DFT-PBEsol run on ScCl2 [R3m, No. 160] finished: mass density = 2.76 g cm⁻³, electronic density of states at the Fermi level N(EF) = 0.24 per eV per atom